Relaxed structures from a DFT study of a Si vacancy near the interface of HfO2/SiO2 on Si(001)

They can include metastable forms and reference structures, such as a clean host or a free molecule. Learned potentials proposed many of the starting structures, and made any amorphous part.

A periodic cell (H4Hf33O130Si121, charge +1, net moment 1 μB), relaxed in r2SCAN:
288
Lattice="10.8885 0 0 0 10.8885 0 1.0762 -0.3654 37.9438" pbc="T T T"
O 2.89 2.676 0.158
O 8.355 8.056 0.222
Si 4.065 3.807 0.288
Si 9.491 9.22 0.269
Si 1.617 1.689 0.411
Si 2.034 7.004 0.365
Si 4.14 9.343 0.438
Si 7.227 6.921 0.5
Si 7.539 1.751 0.56
Si 9.211 3.529 0.616
Si 0.274 8.095 1.549
Si 2.85 0.002 1.626
Si 5.704 2.725 1.66
Si 3.052 5.412 1.718
Si 8.506 10.857 1.716
Si 8.33 5.328 1.813
Si 5.664 8.14 1.762
Si 0.129 2.709 1.864
Si 4.304 1.321 2.99
Si 9.818 6.736 3.008
Si 1.56 9.471 3.015
Si 1.594 4.102 3.079
Si 4.368 6.742 3.14
Si 7.069 9.516 3.062
Si 9.811 1.234 3.203
Si 6.956 4.034 3.18
Si 5.661 -0.036 4.404
Si 2.961 2.681 4.391
Si 2.94 8.123 4.409
Si 8.437 8.105 4.386
Si 8.378 2.631 4.468
Si 0.247 5.427 4.457
Si 0.281 10.772 4.51
Si 5.669 5.401 4.55
Si 1.637 1.31 5.801
Si 7.02 1.274 5.823
Si 4.283 4.013 5.83
Si 9.765 4.026 5.792
Si 1.602 6.774 5.817
Si 7.09 6.767 5.82
Si 9.768 9.427 5.824
Si 4.32 9.474 5.785
Si 0.241 2.658 7.15
Si 2.98 -0.049 7.174
Si 5.676 2.66 7.163
Si 2.945 5.398 7.181
Si 8.424 5.383 7.186
Si 0.232 8.085 7.199
Si 5.694 8.114 7.164
Si 8.393 10.781 7.175
Si 4.351 1.304 8.54
Si 9.754 1.289 8.506
Si 1.576 4.041 8.528
Si 7.043 4.007 8.527
Si 4.346 6.736 8.539
Si 1.604 9.462 8.522
Si 9.765 6.733 8.584
Si 7.064 9.412 8.58
Si 5.728 -0.058 9.886
Si 11.089 -0.096 9.861
Si 8.394 2.639 9.887
Si 2.978 2.698 9.851
Si 5.712 5.366 9.915
Si 11.107 5.366 9.934
Si 2.986 8.115 9.883
Si 8.383 8.015 10.012
Si 1.619 1.286 11.11
Si 1.599 6.772 11.238
Si 4.398 9.459 11.227
Si 7.059 1.288 11.301
Si 4.356 4.024 11.274
Si 9.713 3.999 11.275
Si 9.725 9.474 11.304
Si 7.062 6.561 11.442
Si 3.023 0.012 12.457
Si 11.129 2.578 12.457
Si 5.675 2.621 12.631
Si 2.974 5.418 12.581
Si 11.117 8.116 12.611
Si 8.362 -0.076 12.736
Si 5.75 8.111 12.655
Si 8.386 5.098 12.925
Si 1.571 3.991 13.741
Si 1.625 9.602 13.773
Si 4.321 1.275 13.992
Si 9.769 1.357 13.963
Si 9.769 6.745 13.968
Si 4.143 6.975 13.96
Si 7.022 9.438 14.185
Si 8.778 3.255 14.992
Si 2.671 2.503 15.123
Si 11.083 5.233 15.123
Si 0.546 0.217 15.227
Si 3.239 8.82 15.284
Si 5.132 10.365 15.304
Si 5.578 6.171 15.549
Si 8.273 7.812 15.462
O 1.606 1.378 15.659
O 9.968 4.133 15.701
O 7.062 6.688 15.77
O 7.844 2.713 16.227
H 1.014 5.835 16.197
O 3.07 3.357 16.45
O 11.182 10.259 16.604
H 5.414 -0.121 16.711
O 2.472 8.659 16.741
O 4.975 5.553 16.867
O 8.871 8.113 16.957
Si 1.258 9.376 17.594
Si 7.715 2.841 17.868
O 9.997 5.939 17.925
Si 2.513 3.399 17.98
O 6.283 3.596 18.012
O 0.975 3.952 18.026
Si 9.754 7.516 18.204
O 11.193 8.252 18.244
Si 5.17 4.723 18.267
O 9.114 3.517 18.367
O 2.65 1.914 18.566
Si 10.413 4.503 18.588
O 7.453 1.488 18.709
O 3.672 4.298 18.712
O 1.944 10.28 18.733
O 5.849 5.684 19.358
Si 2.041 0.795 19.552
O 8.959 7.751 19.614
O 11.43 1.322 19.889
O 6.638 10.142 19.895
Si 7.481 0.646 20.115
O 10.631 4.751 20.153
O 9.074 0.375 20.36
O 2.918 0.632 20.884
Si 6.37 5.265 20.852
Si 10.335 1.103 21.036
O 7.814 4.598 21.048
Si 9.187 8.052 21.206
Hf 6.003 8.887 21.27
O 6.991 1.332 21.494
O 5.277 4.209 21.452
O 6.39 6.742 21.533
O 10.387 8.999 21.498
O 3.263 5.822 21.645
Hf 9.697 4.529 21.826
O 10.011 2.493 21.874
O 4.162 8.296 21.861
O 7.86 8.669 22.02
O 9.307 6.652 22.071
O 1.559 7.76 22.114
O 2.834 3.208 22.163
Si 3.875 4.427 22.198
O 10.945 0.323 22.322
Si 3.022 7.251 22.35
O 5.397 10.35 22.522
Hf 3.133 1.097 22.799
O 11.283 4.88 23.117
Hf 0.681 9.285 23.086
Hf 7.577 6.721 23.348
O 2.564 10.013 23.261
Hf 6.572 0.949 23.44
O 4.893 2.031 23.548
O 1.551 1.865 23.694
O 3.825 4.667 23.847
O 6.465 5.082 23.8
O 8.385 2.049 23.934
O 8.852 4.931 23.933
Hf 10.41 1.587 23.954
O 3.351 7.273 24.021
O 5.883 7.692 24.056
Hf 4.444 9.265 24.097
Hf 1.826 3.884 24.158
O 11.463 7.883 24.623
O 10.636 -0.237 24.719
Hf 10.425 6.09 24.724
O 8.742 7.522 24.786
O 6.225 10.243 24.823
O 3.706 0.401 25.014
Hf 7.489 3.669 24.998
Hf 5.036 5.987 24.977
O 10.986 3.133 25.241
O 1.379 5.539 25.443
O 6.578 1.742 25.491
Hf 4.544 2.254 25.701
O 2.708 3.053 25.867
O 5.578 4.071 25.908
Hf 2.156 7.375 25.986
O 3.718 8.838 25.995
O 6.709 6.315 26.309
O 3.755 6.086 26.491
O 8.604 9.816 26.5
O 9.792 6.043 26.598
Hf 6.82 -0.192 26.703
O 1.455 0.823 26.829
Hf 8.299 7.638 26.784
O 1.28 9.164 26.847
Hf 10.523 10.464 26.773
O 7.99 3.8 26.888
Hf 3.019 10.524 26.887
O 9.921 1.498 27.002
Hf 0.935 2.761 27.141
O 4.695 0.93 27.315
O 6.489 8.876 27.526
Hf 6.511 4.959 27.885
O 1.941 6.949 28.048
O 9.969 7.989 28.015
O 7.26 1.178 28.146
O 10.384 3.952 28.187
O 2.243 3.835 28.294
Hf 8.872 2.531 28.359
O 4.909 3.704 28.435
Hf 3.375 5.52 28.476
O 8.024 6.212 28.542
Hf 9.956 5.892 28.742
O 5.223 6.436 28.824
O 2.778 9.763 28.842
O 10.628 10.376 28.855
Hf 0.836 8.55 28.963
Hf 5.601 1.912 29.189
O 0.926 1.912 29.331
O 7.302 3.504 29.391
Hf 5.766 8.38 29.367
O 5.409 10.531 29.645
O 3.727 1.544 29.872
O 11.074 6.971 30.099
O 9.274 1.904 30.25
Hf 2.363 3.011 30.179
O 2.907 5.151 30.361
O 7.376 8.24 30.352
Hf 3.603 10.4 30.506
Hf 10.905 0.527 30.568
O 9.546 4.686 30.742
O 4.411 8.511 30.874
O 0.931 9.394 30.869
O 5.862 2.519 31.227
Hf 7.936 3.268 31.383
O 1.949 0.888 31.591
O 1.07 3.719 31.645
Si 7.715 8.433 31.921
O 3.523 3.416 32.046
Si 10.589 4.528 31.959
O 7.082 4.945 32.079
Hf 11.171 7.898 32.128
O 2.405 7.241 32.247
O 9.18 7.876 32.179
O 9.892 0.116 32.257
O 7.467 9.981 32.295
Hf 2.528 5.213 32.445
Si 4.84 2.622 32.501
O 7.826 1.735 32.625
O 11.245 5.846 32.613
O 6.515 7.613 32.747
O 3.208 9.862 32.687
Si 8.42 0.269 32.906
O 4.257 1.142 32.869
O 4.734 5.971 32.933
Hf 4.062 7.981 32.947
Si 2.745 0.499 32.98
O 9.787 3.608 33.069
Si 6.384 5.962 33.088
O 5.443 3.322 33.848
O 11.196 8.722 33.935
O 1.927 0.793 34.306
O 2.451 5.206 34.407
O 8.284 0.073 34.53
O 7.188 5.853 34.509
Si 9.999 3.444 34.728
O 3.426 7.627 34.809
O 11.522 2.891 35.089
O 3.5 2.533 35.344
O 8.808 2.511 35.263
O 9.645 4.914 35.289
O 9.263 7.464 35.257
Si 1.967 1.956 35.446
Si 5.128 2.788 35.371
Si 2.458 6.456 35.429
Si 10.763 8.129 35.363
Si 7.832 1.24 35.55
O 6.218 1.565 35.513
Si 8.489 6.056 35.474
O 11.838 6.977 35.73
O 5.456 3.775 36.635
O 10.816 9.197 36.623
O 1.879 1.25 36.909
O 2.888 5.874 36.892
O 7.873 5.97 36.981
O 8.174 0.765 37.051
H 10.776 3.601 37.236
H 5.877 9.556 37.182
O 4.137 7.843 37.902

A periodic cell (H4Hf33O130Si121, charge +1, net moment 1 μB), relaxed in HSE06:
288
Lattice="10.8885 0 0 0 10.8885 0 1.0762 -0.3654 37.9438" pbc="T T T"
O 2.811 2.709 0.196
O 8.273 8.104 0.249
Si 3.994 3.826 0.302
Si 9.426 9.245 0.273
Si 1.551 1.708 0.426
Si 1.962 7.028 0.376
Si 4.056 9.377 0.441
Si 7.159 6.955 0.501
Si 7.462 1.775 0.586
Si 9.124 3.553 0.637
Si 2.774 0.034 1.635
Si 0.195 8.116 1.555
Si 8.438 -0.007 1.724
Si 5.62 2.751 1.679
Si 2.979 5.438 1.725
Si 8.25 5.365 1.816
Si 5.585 8.171 1.752
Si 10.939 2.734 1.863
Si 4.205 1.356 3.002
Si 9.728 6.774 3.011
Si 1.473 9.509 3.008
Si 1.505 4.136 3.073
Si 4.29 6.781 3.132
Si 6.982 9.549 3.055
Si 9.729 1.271 3.203
Si 6.869 4.083 3.173
Si 5.574 0.002 4.389
Si 2.846 2.712 4.397
Si 8.291 2.682 4.444
Si 0.153 5.458 4.446
Si 8.344 8.142 4.385
Si 2.859 8.168 4.386
Si 5.582 5.445 4.545
Si 0.194 10.807 4.504
Si 1.511 1.348 5.821
Si 6.924 1.338 5.784
Si 4.188 4.049 5.799
Si 9.665 4.068 5.783
Si 1.507 6.825 5.771
Si 6.996 6.809 5.821
Si 4.222 9.523 5.765
Si 9.671 9.479 5.809
Si 8.293 -0.022 7.129
Si 5.576 2.705 7.135
Si 2.84 5.435 7.118
Si 5.606 8.182 7.144
Si 2.888 -0.004 7.162
Si 10.97 2.683 7.178
Si 8.331 5.417 7.181
Si 11.035 8.132 7.159
Si 4.275 1.345 8.518
Si 6.934 4.035 8.514
Si 1.46 4.105 8.463
Si 4.2 6.797 8.458
Si 9.684 6.79 8.535
Si 1.494 9.516 8.488
Si 6.972 9.534 8.524
Si 9.545 1.348 8.575
Si 10.977 -0.036 9.821
Si 2.864 2.733 9.787
Si 5.64 5.475 9.829
Si 2.866 8.142 9.832
Si 5.627 -0.003 9.905
Si 11.004 5.393 9.883
Si 8.323 8.166 9.882
Si 8.111 2.659 10.033
Si 4.044 4.324 11.033
Si 1.5 1.346 11.054
Si 9.595 4.044 11.213
Si 1.497 6.794 11.177
Si 6.965 6.808 11.238
Si 4.291 9.464 11.154
Si 9.647 9.539 11.267
Si 6.684 1.298 11.589
Si 2.973 0.077 12.327
Si 11.038 2.65 12.411
Si 8.299 5.436 12.592
Si 5.678 8.196 12.617
Si 11.065 8.159 12.579
Si 2.922 5.569 12.65
Si 8.31 -0.039 12.763
Si 4.582 1.354 13.512
Si 1.536 4.02 13.673
Si 1.69 9.568 13.672
Si 9.837 1.323 13.945
Si 9.724 6.777 13.932
Si 4.289 6.947 14.05
Si 7.035 4.117 14.082
Si 7.035 9.443 14.174
Si 2.852 2.538 14.882
Si 0.699 0.196 15.092
Si 10.968 5.159 15.064
Si 5.121 10.486 15.069
Si 8.766 2.946 15.21
Si 3.322 8.83 15.167
O 1.919 1.267 15.293
Si 5.852 5.76 15.335
Si 8.257 7.812 15.481
O 9.887 4.063 15.669
O 7.062 6.754 15.78
H 0.886 5.814 16.113
O 3.146 3.268 16.301
H 5.317 0.176 16.429
O 8.228 2.155 16.523
O 2.582 8.731 16.645
O 0.472 10.384 16.552
O 5.097 5.421 16.724
O 8.953 8.081 16.937
Si 1.374 9.415 17.519
O 6.543 3.588 17.807
Si 2.638 3.332 17.855
Si 7.906 2.736 18.006
O 1.127 3.965 17.983
O 10.138 5.928 17.962
Si 5.345 4.63 18.109
O 11.286 8.281 18.116
Si 9.866 7.512 18.172
O 2.676 1.844 18.448
O 9.278 3.498 18.449
O 3.867 4.131 18.569
Si 10.577 4.492 18.611
O 2.028 10.237 18.736
O 7.461 1.567 18.996
O 5.952 5.542 19.289
Si 2.118 0.774 19.513
O 9.107 7.76 19.6
O 0.619 1.29 19.88
O 6.705 10.105 19.967
O 10.79 4.713 20.18
Si 7.571 0.572 20.257
O 9.173 0.297 20.396
O 3.004 0.66 20.843
Si 6.414 5.197 20.809
Si 10.431 1.057 21.04
O 7.864 4.552 21.062
Si 9.248 8.006 21.205
Hf 6.031 8.828 21.3
O 5.313 4.177 21.45
O 6.411 6.679 21.482
O 10.402 8.972 21.592
O 7.133 1.214 21.658
O 3.291 5.789 21.664
Hf 9.764 4.49 21.803
O 10.066 2.438 21.879
O 4.185 8.258 21.853
O 9.359 6.591 22.043
O 7.898 8.573 22.009
O 1.593 7.732 22.142
O 2.882 3.183 22.179
Si 3.92 4.401 22.204
O 11.071 0.303 22.322
Si 3.055 7.221 22.361
O 5.45 10.286 22.58
Hf 3.174 1.075 22.777
O 11.309 4.828 23.137
Hf 0.735 9.262 23.121
Hf 7.613 6.659 23.31
O 2.63 9.994 23.262
Hf 6.612 0.871 23.543
O 4.924 1.965 23.578
O 1.613 1.847 23.714
O 6.502 5.043 23.824
Hf 10.465 1.571 23.941
O 3.868 4.637 23.854
O 8.886 4.888 23.923
O 8.437 2.012 24.007
O 3.385 7.249 24.034
O 5.915 7.64 24.024
Hf 4.471 9.226 24.128
Hf 1.873 3.857 24.178
O 11.49 7.853 24.649
Hf 10.45 6.056 24.724
O 10.669 10.641 24.726
O 8.753 7.459 24.772
O 6.243 10.179 24.902
Hf 7.53 3.637 25.014
Hf 5.073 5.954 24.989
O 3.736 0.359 25.065
O 11.029 3.09 25.253
O 1.401 5.51 25.449
O 6.603 1.704 25.534
Hf 4.564 2.218 25.716
O 2.738 3.031 25.891
O 5.612 4.038 25.926
Hf 2.18 7.341 26.009
O 3.732 8.801 26.023
O 6.717 6.299 26.33
O 3.778 6.053 26.505
O 8.634 9.786 26.517
O 9.808 6.016 26.598
Hf 6.854 -0.226 26.764
Hf 8.325 7.601 26.778
Hf 10.552 10.454 26.783
O 1.48 0.797 26.857
O 8.006 3.778 26.913
O 1.302 9.143 26.869
Hf 3.042 10.495 26.912
O 9.949 1.48 27.045
Hf 0.952 2.733 27.157
O 4.711 0.921 27.351
O 6.532 8.845 27.571
Hf 6.527 4.939 27.894
O 9.995 7.947 28.019
O 1.957 6.918 28.062
O 7.278 1.158 28.191
O 10.403 3.934 28.206
O 2.257 3.799 28.32
Hf 8.889 2.518 28.384
O 4.924 3.696 28.459
Hf 3.393 5.484 28.489
O 8.044 6.191 28.542
Hf 9.975 5.877 28.743
O 5.231 6.415 28.847
O 2.789 9.734 28.874
O 10.639 10.344 28.863
Hf 0.848 8.528 28.974
Hf 5.607 1.899 29.204
O 0.929 1.885 29.363
O 7.307 3.481 29.413
Hf 5.779 8.352 29.394
O 5.413 10.503 29.653
O 3.74 1.528 29.904
O 11.078 6.954 30.114
Hf 2.362 2.987 30.204
O 9.275 1.884 30.273
O 2.904 5.123 30.374
O 7.383 8.225 30.386
Hf 3.619 10.385 30.526
Hf 10.899 0.499 30.581
O 9.547 4.656 30.771
O 4.427 8.503 30.907
O 0.912 9.374 30.884
O 5.862 2.504 31.255
Hf 7.934 3.253 31.401
O 1.948 0.863 31.607
O 1.073 3.704 31.67
Si 7.72 8.419 31.95
Si 10.592 4.508 31.982
O 3.519 3.405 32.063
O 7.077 4.927 32.103
Hf 11.166 7.878 32.137
O 9.179 7.857 32.205
O 9.888 0.104 32.28
O 2.406 7.231 32.264
O 7.473 9.963 32.333
Si 4.832 2.609 32.517
Hf 2.527 5.205 32.454
O 7.831 1.722 32.645
O 11.25 5.829 32.62
O 3.215 9.854 32.708
O 6.518 7.599 32.77
Si 8.422 0.258 32.93
O 4.246 1.135 32.894
Si 2.74 0.486 32.996
O 4.735 5.967 32.952
Hf 4.063 7.971 32.964
O 9.793 3.603 33.103
Si 6.382 5.951 33.102
O 5.417 3.313 33.869
O 11.179 8.71 33.947
O 1.912 0.788 34.315
O 2.44 5.216 34.42
O 7.18 5.843 34.523
O 8.272 0.075 34.556
Si 9.986 3.439 34.755
O 3.423 7.628 34.829
O 11.505 2.884 35.122
O 8.797 2.505 35.285
O 9.621 4.903 35.324
O 9.254 7.451 35.276
O 3.477 2.513 35.369
Si 5.099 2.779 35.386
Si 2.446 6.465 35.437
Si 10.748 8.128 35.373
O 6.199 1.568 35.526
Si 1.944 1.942 35.458
Si 8.472 6.052 35.489
Si 7.81 1.244 35.563
O 11.832 6.993 35.75
O 10.776 9.198 36.634
O 5.41 3.765 36.655
O 1.842 1.238 36.919
O 2.858 5.887 36.909
O 7.836 5.988 36.987
O 8.124 0.786 37.076
H 5.779 9.587 37.178
H 10.681 3.611 37.252
O 4.04 7.886 37.933

A periodic cell (H4Hf33O130Si121), relaxed in HSE06:
288
Lattice="10.8885 0 0 0 10.8885 0 1.0762 -0.3654 37.9438" pbc="T T T"
O 3.011 8.259 -0.003
O 2.857 2.712 0.195
O 8.317 8.107 0.245
Si 4.035 3.835 0.325
Si 9.465 9.254 0.295
Si 2.001 7.043 0.398
Si 1.593 1.718 0.45
Si 7.197 6.967 0.523
Si 4.097 9.385 0.472
Si 7.5 1.784 0.612
Si 9.165 3.562 0.661
Si 0.238 8.132 1.584
Si 2.817 0.044 1.665
Si 5.666 2.764 1.71
Si 3.019 5.45 1.748
Si 8.478 0.002 1.75
Si 8.294 5.379 1.836
Si 5.628 8.181 1.781
Si 0.096 2.747 1.887
Si 4.249 1.369 3.033
Si 9.772 6.784 3.04
Si 1.52 9.519 3.046
Si 1.549 4.146 3.106
Si 7.024 9.56 3.087
Si 9.777 1.282 3.232
Si 6.927 4.095 3.208
Si 4.334 6.79 3.164
Si 5.62 0.021 4.425
Si 2.894 2.725 4.434
Si 2.91 8.181 4.429
Si 8.386 8.151 4.415
Si 8.36 2.702 4.491
Si 0.201 5.473 4.481
Si 0.245 10.826 4.541
Si 5.629 5.449 4.577
Si 6.968 1.369 5.816
Si 4.236 4.058 5.842
Si 1.56 6.828 5.813
Si 4.274 9.545 5.812
Si 9.713 9.494 5.833
Si 1.563 1.365 5.869
Si 9.748 4.078 5.853
Si 7.042 6.813 5.855
Si 8.345 0.012 7.146
Si 2.943 0.028 7.219
Si 5.622 2.719 7.189
Si 2.891 5.441 7.168
Si 8.373 5.418 7.222
Si 11.079 8.147 7.178
Si 5.648 8.183 7.178
Si 11.084 2.718 7.275
Si 4.26 6.792 8.505
Si 1.535 9.53 8.511
Si 7.026 9.555 8.521
Si 4.319 1.381 8.607
Si 9.598 1.374 8.604
Si 1.638 4.086 8.617
Si 6.964 4.061 8.579
Si 9.747 6.787 8.553
Si 11.048 0.009 9.841
Si 2.888 8.133 9.842
Si 5.662 -0.03 9.922
Si 11.067 5.391 9.908
Si 5.649 5.492 9.898
Si 8.398 8.214 9.858
Si 3.126 2.829 10.044
Si 8.127 2.642 10.07
Si 1.588 1.391 11.072
Si 9.615 4.057 11.211
Si 1.553 6.779 11.213
Si 7.003 6.89 11.178
Si 4.297 9.455 11.168
Si 9.705 9.565 11.261
Si 6.686 1.237 11.633
Si 4.602 4.225 11.584
Si 2.965 0.044 12.359
Si 11.042 2.64 12.408
Si 8.284 5.497 12.517
Si 5.662 8.177 12.627
Si 11.094 8.166 12.551
Si 2.96 5.559 12.667
Si 8.307 -0.101 12.768
Si 4.588 1.277 13.541
Si 6.66 4.147 13.6
Si 1.521 4.017 13.68
Si 1.651 9.581 13.704
Si 9.773 1.327 13.922
Si 9.703 6.824 13.862
Si 4.222 6.979 14.088
Si 6.997 9.409 14.198
Si 2.83 2.508 14.869
Si 8.451 2.96 14.937
Si 10.798 5.11 14.952
Si 0.634 0.218 15.102
Si 5.095 10.455 15.127
Si 5.821 5.72 15.22
Si 3.282 8.848 15.204
O 1.862 1.274 15.33
O 9.515 4.139 15.373
Si 8.222 7.759 15.447
O 7.107 6.602 15.702
H 0.598 5.649 16.137
O 7.888 2.316 16.329
O 3.137 3.244 16.293
H 5.318 0.141 16.485
O 5.174 5.269 16.644
O 11.293 10.388 16.562
O 2.525 8.723 16.681
O 8.88 8.035 16.931
Si 1.307 9.415 17.518
Si 2.596 3.341 17.822
Si 7.828 2.702 17.902
O 1.068 3.94 17.931
O 10.074 5.911 17.995
O 6.434 3.491 18.078
Si 5.292 4.623 18.106
O 11.217 8.28 18.121
Si 9.805 7.497 18.16
O 9.237 3.445 18.274
O 2.651 1.869 18.462
O 3.779 4.203 18.545
Si 10.511 4.443 18.549
O 1.956 10.246 18.741
O 7.591 1.413 18.828
O 5.872 5.609 19.26
Si 2.07 0.786 19.495
O 9.06 7.763 19.603
O 0.575 1.31 19.876
O 6.698 10.076 19.934
O 10.705 4.594 20.134
Si 7.566 0.551 20.187
O 9.15 0.257 20.459
O 2.959 0.659 20.829
Si 6.378 5.206 20.755
Si 10.41 1.048 21.047
O 7.83 4.558 21.014
Si 9.22 7.998 21.201
Hf 6.019 8.807 21.26
O 5.287 4.182 21.416
O 6.388 6.67 21.473
O 7.064 1.247 21.553
O 10.37 8.959 21.617
O 3.267 5.791 21.657
Hf 9.72 4.472 21.778
O 10.036 2.421 21.896
O 4.176 8.256 21.872
O 9.335 6.576 22.031
O 7.869 8.56 22.009
O 1.58 7.735 22.135
O 2.854 3.189 22.162
Si 3.901 4.4 22.183
O 11.086 0.302 22.318
Si 3.039 7.219 22.36
O 5.459 10.268 22.542
Hf 3.136 1.075 22.749
O 11.281 4.822 23.115
Hf 0.723 9.262 23.118
Hf 7.587 6.644 23.296
O 2.624 9.993 23.254
Hf 6.594 0.884 23.464
O 4.896 1.951 23.537
O 1.595 1.855 23.711
O 3.856 4.628 23.837
O 6.479 5.027 23.818
Hf 10.45 1.572 23.938
O 8.861 4.879 23.916
O 8.414 2 23.975
O 3.366 7.239 24.031
O 5.899 7.625 24.031
Hf 4.47 9.222 24.102
Hf 1.853 3.863 24.158
O 11.473 7.854 24.645
Hf 10.432 6.053 24.702
O 10.661 10.642 24.723
O 8.735 7.451 24.757
O 6.235 10.194 24.861
Hf 7.508 3.628 25.006
Hf 5.055 5.943 24.985
O 3.721 0.36 25.06
O 11.011 3.093 25.247
O 1.384 5.513 25.428
O 6.579 1.709 25.489
Hf 4.544 2.209 25.686
O 2.722 3.037 25.877
O 5.594 4.033 25.928
Hf 2.168 7.342 25.998
O 3.721 8.802 26.002
O 6.707 6.297 26.326
O 3.762 6.051 26.5
O 8.629 9.785 26.497
O 9.799 6.021 26.584
Hf 6.85 -0.215 26.722
Hf 8.319 7.598 26.762
Hf 10.546 10.452 26.779
O 1.475 0.799 26.856
O 7.994 3.775 26.903
O 1.298 9.146 26.863
Hf 3.039 10.494 26.901
O 9.943 1.479 27.037
Hf 0.951 2.736 27.149
O 4.702 0.934 27.336
O 6.516 8.868 27.553
Hf 6.522 4.943 27.893
O 9.992 7.953 28.005
O 1.947 6.92 28.054
O 7.267 1.167 28.159
O 10.396 3.937 28.194
O 2.253 3.808 28.315
Hf 8.883 2.519 28.375
O 4.92 3.715 28.477
Hf 3.393 5.492 28.49
O 8.044 6.195 28.536
Hf 9.976 5.884 28.732
O 5.229 6.433 28.838
O 2.793 9.735 28.868
O 10.638 10.348 28.861
Hf 0.847 8.532 28.97
Hf 5.604 1.901 29.199
O 0.93 1.893 29.364
O 7.31 3.485 29.408
Hf 5.779 8.373 29.386
O 5.412 10.523 29.654
O 3.736 1.536 29.897
O 11.073 6.962 30.106
Hf 2.365 2.999 30.203
O 9.272 1.88 30.26
O 2.899 5.134 30.373
O 7.384 8.248 30.379
Hf 3.613 10.394 30.526
Hf 10.902 0.505 30.579
O 9.558 4.652 30.774
O 4.434 8.517 30.903
O 0.922 9.379 30.879
O 5.869 2.507 31.252
Hf 7.94 3.259 31.399
O 1.953 0.868 31.61
O 1.085 3.708 31.677
Si 7.73 8.432 31.944
Si 10.602 4.511 31.988
O 3.535 3.418 32.059
O 7.089 4.933 32.108
Hf 11.177 7.887 32.145
O 9.19 7.869 32.189
O 9.899 0.115 32.28
O 2.42 7.237 32.264
O 7.487 9.973 32.338
Si 4.844 2.617 32.522
Hf 2.538 5.211 32.464
O 7.845 1.731 32.641
O 11.262 5.837 32.615
O 3.221 9.862 32.706
O 6.534 7.607 32.765
Si 8.435 0.269 32.939
O 4.254 1.142 32.886
Si 2.748 0.494 33.002
O 4.753 5.978 32.957
Hf 4.075 7.979 32.968
O 9.811 3.611 33.114
Si 6.401 5.96 33.111
O 5.433 3.315 33.873
O 11.187 8.719 33.949
O 1.931 0.799 34.325
O 2.462 5.232 34.426
O 7.201 5.858 34.529
O 8.29 0.089 34.563
Si 10.009 3.45 34.771
O 3.438 7.642 34.827
O 11.529 2.893 35.13
O 8.818 2.514 35.288
O 9.64 4.916 35.329
O 9.272 7.463 35.277
O 3.501 2.524 35.368
Si 5.124 2.788 35.402
Si 10.765 8.141 35.386
O 6.223 1.576 35.531
Si 1.969 1.95 35.477
Si 8.491 6.066 35.506
Si 2.467 6.478 35.451
Si 7.835 1.253 35.584
O 11.849 6.999 35.741
O 10.807 9.205 36.644
O 5.441 3.773 36.665
O 1.88 1.247 36.935
O 2.883 5.913 36.92
O 7.861 6.004 37.002
O 8.157 0.801 37.092
H 5.821 9.598 37.208
H 10.711 3.61 37.268
